{"compound": "Mo(CH2CHCH2)(CO)* → Mo(CH2CHCH2)* + CO* on Mo(110)", "method": "optB88-vdW//rev-vdW-DF2", "remark": "the same calculation in rev-vdW-DF2 missed its lab check", "activation barrier from the adsorbed reactant [eV]": 0.95}
{"compound": "dissociative attachment process e + TeO2Cl2 → O⁻ + TeOCl2 in the gas phase", "method": "ωB97M-V//ωB97X-D3(BJ)", "remark": "not checked against measurements", "thermochemical threshold energy at 0 K [eV]": 0.43}
{"compound": "magnesium oxide", "system": "Gd substituting for Mg, Δμ_i = 0 for all elements, relative to the elemental phases", "method": "rev-vdW-DF2 with HSE06 band edges", "remark": "the guest's 4f shell is frozen; not checked against measurements", "formation energy with Fermi level in mid gap [eV]": 0.60, "most stable charge with Fermi level in mid gap [e]": 1}
{"compound": "α-quartz silica", "space_group": "P3221", "system": "Ga substituting for Si, charge 0, spin 1/2, about C1 symmetry, nucleus: Ga with 4 O at 1.76 to 2.00 Å, part of the defect, 2.0 Å from the atom with the most spin", "method": "DD-PBE0 on HSE06 geometries", "remark": "HSE06, which gave the structure, may spread the hole too far", "quadrupole coupling eQVzz/h of ⁶⁹Ga [MHz]": 68.6, "net spin on the atom (in its Voronoi cell) [electrons]": -0.006}
{"compound": "amorphous oxide with a metal composition of In:Ga:Zn = 4:2:3", "system": "In atom (bonded to 5 O and 1 H; to 5 O without the defect; 2.16 Å from the defect) at an O vacancy holding one H (charge +1; as H on metal; the missing O was bonded to 3 In; nearest metals In at 2.0 Å, In at 2.5 Å, Zn at 2.8 Å, In at 2.9 Å and In at 3.3 Å)", "method": "r²SCAN", "remark": "not checked against measurements; a learned potential made the glass; without the cell's charged background, about 0.2 eV higher per unit of positive charge; with the core hole its sign may differ", "initial-state In 1s binding-energy shift (relative to its element's mean in the defect-free film) [eV]": 0.81, "initial-state In 1s binding-energy shift (relative to the same atom without the defect) [eV]": 0.41}
{"compound": "Ni-doped monoclinic ZrO2 (P21/c) with Ni on 3.12% of cation sites and charge-compensating vacancies on 1.56% of O sites", "system": "cell and ions relaxed to zero stress, single Zr31NiO63 SQS cell", "method": "HSE", "remark": "not checked against measurements", "mean optical permittivity": 4.48}
{"compound": "alpha-alumina", "system": "interstitial Co atom, spin-polarized, total moment 1 μB at charge state 0 and 0 μB at charge state -1", "method": "r²SCAN", "remark": "one charge is never the lowest (negative U); a lower electronic state was found; such values missed their lab check", "emission width at 0 K (hole capture at charge -1) [eV]": 0.57}
{"compound": "Ru(CH2CHCHCH2)/Ru(10-11)", "method": "rev-vdW-DF2", "net Bader charge on the adsorbate [e]": -0.23, "work function change on adsorption (one adsorbate per 0.93 nm²) [eV]": -0.88, "highest harmonic wavenumber of the adsorbate [cm-1]": 3058}
{"compound": "silicon", "system": "interstitial Ta atom, charge 0, spin 1/2, about C3v symmetry, nucleus: Si with 4 Si at 2.32 to 2.48 Å and 1 Ta at 2.46 Å, 2.46 Å from the atom with the most spin, mean of 3 alike", "method": "HSE", "remark": "sensitive to the k-mesh", "net spin on the atom (in its Voronoi cell) [electrons]": 0.024, "net s spin on the atom (in its PAW sphere) [electrons]": -0.001, "net p spin on the atom (in its PAW sphere) [electrons]": -0.001, "net d spin on the atom (in its PAW sphere) [electrons]": 0.004}
{"compound": "MoP", "space_group": "P-6m2", "system": "free-standing 0.8 nm thick (0001) film, 5 atomic layers, both faces Mo-terminated, 300 K, current along [1-100]", "method": "PBEsol + non-self-consistent spin-orbit coupling on rescaled r2SCAN geometries", "remark": "not checked against measurements; functionals differ widely on its moments", "ballistic conductance per width (Fermi level shifted by -0.2 eV) [G₀/nm]": 9.50, "ballistic conductance per width (Fermi level shifted by -0.1 eV) [G₀/nm]": 9.72, "ballistic conductance per width (Fermi level shifted by +0.1 eV) [G₀/nm]": 9.00, "ballistic conductance per width (Fermi level shifted by +0.2 eV) [G₀/nm]": 6.16}
{"compound": "α-ThSi2-type lanthanum disilicide", "method": "r²SCAN", "remark": "not checked against measurements", "squared Drude plasma energy (along a) [eV²]": 25.8, "squared Drude plasma energy (along c) [eV²]": 22.9}
{"compound": "gas-phase reaction GaF3 + H2S → GaF2(SH) + HF", "method": "CCSD(T)//PBE0-D3(BJ)", "remark": "not checked against measurements", "reaction enthalpy at 298 K [kJ/mol]": -24.9}
{"compound": "aqueous conversion of [Ce(C2O4)2(H2O)4]⁻ (dodecahedral, doublet, ligand bound by 4 carboxyl O) to [Ce(C2O4)2(H2O)3]⁻ (capped octahedral, doublet, ligand bound by 4 carboxyl O)", "system": "balanced by liquid water; ligand, in any protonation state: oxalate", "method": "r2SCAN-D4/SMD//B3LYP-D4 with no outer waters", "remark": "not checked against measurements; Ce's f orbital was held fixed, which can move it by several kJ/mol", "standard Gibbs energy change at 25 °C [kJ/mol]": 1.8}
{"compound": "F adsorbed on clean Cu(110), coverage 2.8 nm⁻²", "system": "lateral cell area of 0.72 nm²", "method": "r2SCAN+rVV10", "remark": "this method missed its lab check on level shifts", "work function [eV]": 5.52, "change in work function from the unmodified surface [eV]": 0.98}
{"compound": "Ge(110) with H termination away from the reaction site", "system": "reaction B2H6(g) → BH3* + BH3(g) (dissociative adsorption) at two bonded surface atoms (bare Ge and bare Ge), 1.36 nm² slab cell", "method": "r2SCAN+rVV10", "remark": "the saddle covers only part of the step", "B-Ge distance at the transition state (a bond that the reaction forms) [Å]": 2.32, "B-B distance at the transition state (a bond that the reaction breaks) [Å]": 1.94, "B-H distance at the transition state (a bond that the reaction breaks, shorter of two) [Å]": 1.33, "B-H distance at the transition state (a bond that the reaction breaks, longer of two) [Å]": 1.85, "lower bound on the transition state's imaginary frequency [cm-1]": 287}
{"compound": "the Si adatom on Ni/Si-terminated MnP-type NiSi(010)", "system": "ideal cut", "method": "RPBE + transition-state theory with r2SCAN vibrations", "remark": "the same calculation in r2SCAN missed its lab check on pure metals' adatoms; its lowest form is Si on Ni's site plus Ni adatom; this ideal face wouldn't be stable in equilibrium", "log10 of the defect's own diffusion coefficient in cm²/s at 300 °C (across [100])": -8.7}
{"compound": "gas-phase dissociative ionization e⁻ + ZrF4(NHMe2) → ZrF3(NHMe2) + F⁺ + 2 e⁻", "method": "PBE0-D3(BJ)//ωB97X-D3(BJ)", "remark": "not checked against measurements", "thermochemical threshold energy at 0 K [eV]": 24.03}
{"compound": "nitrogen–iron neutral-atom pair in isolation", "system": "lowest of the calculated electronic states", "method": "scalar-relativistic r2SCAN", "energy of the next electron configuration found above the lowest (0.125 Å apart) [eV]": 0.74, "energy of the next electron configuration found above the lowest (0.15 Å apart) [eV]": 0.55, "energy of the next electron configuration found above the lowest (0.2 Å apart) [eV]": 0.12, "energy of the next electron configuration found above the lowest (0.25 Å apart) [eV]": 0.37, "energy of the next electron configuration found above the lowest (0.3 Å apart) [eV]": 0.23, "energy of the next electron configuration found above the lowest (0.35 Å apart) [eV]": 0.03}
{"compound": "filled β-Mn-type Mo3NPt2", "system": "r2SCAN-optimized geometry", "method": "LAK", "ballistic conductance per area (across the (001) plane) [×10¹⁵ S/m²]": 0.105, "ballistic conductance per area (across the (110) plane) [×10¹⁵ S/m²]": 0.101, "ballistic conductance per area (across the (111) plane) [×10¹⁵ S/m²]": 0.103}
{"compound": "reaction Ru(chd)(CO)3* → Ru(chd)(CO)2* + CO* on Al-terminated RuAl(100)", "system": "chd: 1,3-cyclohexadiene", "method": "rev-vdW-DF2", "remark": "DFT didn't follow the whole path", "Ru-C distance in the transition state (breaking bond) [Å]": 2.83, "magnitude of the transition state's imaginary frequency (rigid slab) [cm-1]": 29, "net Bader charge on the adsorbate in the transition state [e]": -2.78, "zero-point correction to the forward barrier [eV]": -0.04}
{"compound": "additional O atom in a-Ta50C25N25", "system": "one cell, most stable site, distances to neighboring Ta atoms 1.98, 1.99 and 2.17 Å, without ZPE correction", "method": "r²SCAN", "remark": "not checked against measurements; a learned potential made the glass", "solution energy at the most stable site (per atom, from triplet O2 gas) [eV]": -3.66}
{"compound": "In-Zn-O in the amorphous phase (In:Zn at. ratio 1:5)", "system": "Zn atom (neighbours O at 1.88 and 1.89 Å; nearest metal Zn at 2.48 Å; 2.3 Å from the defect) with the most spin in its sphere at an O vacancy (charge +1; the missing O was bonded to 1 In and 3 Zn; nearest metals Zn at 1.7 Å, Zn at 2.3 Å, Zn at 2.4 Å, In at 2.6 Å and Zn at 3.3 Å)", "method": "HSE06 on r2SCAN geometries", "remark": "not checked against measurements; a learned potential made the glass; the isotropic part lacks core polarization; this form is never the stable one in HSE06", "isotropic ⁶⁷Zn hyperfine coupling [MHz]": 352, "principal ⁶⁷Zn hyperfine value (smallest in size) [MHz]": 340, "principal ⁶⁷Zn hyperfine value (middle in size) [MHz]": 343, "principal ⁶⁷Zn hyperfine value (largest in size) [MHz]": 371}
{"compound": "Al adatom on Al/Sc-terminated C15 Al2Sc(110)", "system": "ideal bulk truncation, energetically most favorable termination", "method": "RPBE + transition-state theory with r2SCAN vibrations", "remark": "the same calculation in r2SCAN missed its lab check on pure metals' adatoms; uses lower magnetic states in which it wasn't relaxed; this ideal face wouldn't be stable in equilibrium", "log10 of the defect's own diffusion coefficient in cm²/s at 300 °C (along [-110])": -15.1}
{"compound": "calcium–platinum neutral-atom pair in isolation", "system": "lowest-lying state found, central collision (b = 0), energy in the centre-of-mass frame", "method": "scalar-relativistic r2SCAN", "remark": "not checked against measurements", "distance of closest approach (at 300 eV) [Å]": 0.852, "distance of closest approach (at 1000 eV) [Å]": 0.627, "distance of closest approach (at 3000 eV) [Å]": 0.4446}
{"compound": "gas-phase insertion reaction of SiF2 with MoO2F2 giving MoO2(SiF3)F", "method": "ωB97X-D3(BJ)", "remark": "a species has a lower, rearranged form", "Hirshfeld charge on the Mo in the product [e]": 0.91, "Hirshfeld charge on the Si in the product [e]": 0.45}
{"compound": "L12 InMg3", "system": "r2SCAN-optimized geometry", "method": "HSE06 + Boltzmann transport with a constant mean free path", "remark": "not checked against measurements", "transverse orbital magnetoresistance Δρ/ρ (averaged over three axes, with field times mean free path at 100 T nm) [%]": 2.4, "transverse orbital magnetoresistance Δρ/ρ (averaged over three axes, with field times mean free path at 1000 T nm) [%]": 49, "longitudinal orbital magnetoresistance Δρ/ρ (averaged over three axes, with field times mean free path at 100 T nm) [%]": 1.8, "longitudinal orbital magnetoresistance Δρ/ρ (averaged over three axes, with field times mean free path at 1000 T nm) [%]": 30}
{"compound": "zinc-blende BP", "space_group": "F-43m", "system": "Ru on B's site, charge +1, no free-carrier scattering, 1e20 defects/cm³", "method": "r2SCAN + T-matrix and Boltzmann transport", "remark": "this method missed its lab check on dopants that give free carriers", "lattice thermal conductivity at 300 K (with only the defect's mass change) [W/(m K)]": 146, "lattice thermal conductivity at 300 K (with only the defect's force-constant change) [W/(m K)]": 286}
{"compound": "indium antimonide", "system": "Al substituting for In", "method": "HSE", "remark": "this method missed its lab check", "only stable charge [e]": 0.00}
{"compound": "CH3 on the bare (001) surface of TiSi2 in the C54 structure", "system": "intact molecule, surface coverage 0.64 nm^-2", "method": "optB88-vdW", "remark": "the thin slab distorts; the surface is metastable, as it has a lower form", "shortest bond from adsorbate C to surface Si [Å]": 1.95}
{"compound": "removal of one bromine atom from an isolated GeCl3Br molecule to leave GeCl3", "method": "ωB97M-V//ωB97X-D3(BJ)", "remark": "not checked against measurements", "bond dissociation energy at 0 K [eV]": 3.09}
{"compound": "pristine monoclinic HfO2(-111)", "system": "Al atom (bonded to 2 C and Cl, and to O of the surface) of intact adsorbed AlMe2Cl, surface coverage 0.76 nm⁻²", "method": "r2SCAN+rVV10", "shortest bond length Al-C [Å]": 1.94, "longest bond length Al-C [Å]": 2.01, "bond length Al-Cl [Å]": 2.30, "bond length Al-O (to the surface) [Å]": 1.76, "height above the adsorbate-free surface's top heavy atom [Å]": 1.6}
{"compound": "In-Ga-O in the amorphous phase (In:Ga at. ratio 1:5)", "system": "O vacancy (charge +1; the missing O was bonded to 4 Ga; nearest metals Ga at 1.9 Å, Ga at 2.2 Å, Ga at 2.3 Å, Ga at 2.4 Å and Ga at 3.5 Å)", "method": "HSE", "remark": "not checked against measurements; a learned potential made the glass; it may ionize in a larger cell", "energy relative to the mean of the two neighbouring charge states (positive if this form is never stable) [eV]": 0.46}